Co₄Rh in I4/m, #87 (+2% (001) biaxial strain, out-of-plane dimension fixed) was studied in DFT-PBEsol (remark: without LO-TO splitting), where its highest zone-center phonon equals 223 cm-1.
MgHg₂Zn₂S₅ in Imm2, #44 was studied in DFT-PBEsol, where its bulk modulus equals 66 GPa.